formula; symmetry; system; method; result
hexagonal ScTiSnC; P63mc, hexagonal; -; r²SCAN; "λ at the reflectance dip 400 nm; reflectivity at the bottom of the spectral dip 42 %"
tetragonal Ca10Sn6F; I-42m, tetragonal; 119Sn Mössbauer effect; r²SCAN; average isomer shift relative to CaSnO3 or SnO2 1.87 mm/s
rhombohedral Sr3YbIrO6; R-3c, rhombohedral; -; r2SCAN shifted to the HSE06 gap; "direct absorption edge (α = 1 μm⁻¹) 2.95 eV; calculated E_onset − Eg 0.02 eV; direct absorption edge (α = 10 μm⁻¹) 3.19 eV; α at 589 nm (direct transitions only) 0.00 per μm; maximum theoretical PV efficiency for a 0.5-micrometer-thick absorber (direct absorption only) 5.2 %"
Li5BiS4; Immm; -; r²SCAN; "Li–S nearest-neighbor distance 2.44 angstrom; Bi–S nearest-neighbor distance 2.79 angstrom"
Fr3Mn2Cl8; C2/m; -; r²SCAN; average spin moment per Mn atom including induced moments 4.49 μ_B
β-glycine (C2H5O2N); P21, monoclinic; -; r2SCAN with spin–orbit coupling; "spin splitting of the valence band 3 meV; SOC-induced conduction-band spin splitting 0.00 meV"
monoclinic Sr2LaRhO6; P21/c, monoclinic; -; r²SCAN; "worst-axis ρ0λ 82.8 ×10⁻¹⁶ Ω m²; transport spin polarization -100 %"
orthorhombic Na2SeO4; Cmcm, orthorhombic; -; r2SCAN shifted to the HSE06 gap; "direct absorption edge (α = 1 μm⁻¹) 6.43 eV; calculated E_onset − Eg 0.86 eV; direct absorption edge (α = 10 μm⁻¹) 6.86 eV; α at 589 nm (direct transitions only) 0.00 per μm; maximum theoretical PV efficiency for a 0.5-micrometer-thick absorber (direct absorption only) 0.0 %"
tetragonal Y2Ni4GeP3; P4mm, tetragonal; -; r²SCAN; formation energy from the elements -1.00 eV atom⁻¹
CsKBa2I6; R3; -; r2SCAN+rVV10; "magnitude of CQ(K) 0.493 MHz; K NQR frequency ν_NQR (highest line) 0.246 MHz"
orthorhombic CaSbAs; Cmcm, orthorhombic; -; r2SCAN+rVV10; "volume-normalized absorption cross section of a small nanosphere in water (400–700 nm) 22 μm²/μm³; volume-normalized absorption cross section of a small nanosphere in water (700–1350 nm) 3.1 μm²/μm³"
monoclinic Na4AlV3O8; C2/m, monoclinic; -; r2SCAN+U; "electron effective mass along an axis tilted 5 degrees from [10−1] 2.9 m_0; me*[010] 4.6 m_0; electron effective mass at 26° from the normal to the ab plane 6.5 m_0"